DFT results

At the DFT-LDA level, NaLi2TaSSe3 (space group Cm, monoclinic) (remark: doubtful: it includes the strain energy of another functional's geometry) shows a formation enthalpy of -1.0 eV atom⁻¹.
According to PET-OMAD-S (machine-learned potential), Nb2Ti2C3 (space group R3m, rhombohedral) has a formation enthalpy of -0.7 eV atom⁻¹.
According to DFT-LDA, ZnSiSe3 (space group R-3, rhombohedral) (remark: doubtful: it relaxed to a cell whose proportions differ from the given one's by over 8%) has a formation enthalpy of -0.4 eV atom⁻¹.
At the PBEsol+D3(BJ) level, Ca3SiS (space group Imma, orthorhombic) shows a formation enthalpy of -1.1 eV atom⁻¹.
At the MS-PBEl level, Y2AgGe (space group Amm2, orthorhombic) shows a formation enthalpy of -0.7 eV atom⁻¹.
At the DFT-LDA level, In2GaAlSb4 (space group I-4, tetragonal) (remark: doubtful: it includes the strain energy of another functional's geometry) shows a formation enthalpy of -0.1 eV atom⁻¹.
According to DFT (PBEsol), BaCdBiBr (space group R-3m, rhombohedral) has a formation enthalpy of -1.1 eV atom⁻¹.
According to MACE-MPA-0+D3(BJ) (machine-learned potential), Ba2MgTeO6 (space group Fm-3m, cubic) has a formation enthalpy of -2.5 eV atom⁻¹.